First-principles data

| formula | space group | case | theory | calculated bandgap energy [eV] |
|---|---|---|---|---|
| (100)-oriented Nb2Rh surface | I4/mcm | film thickness 9.3 Å | HSE06 hybrid DFT | 0.00 |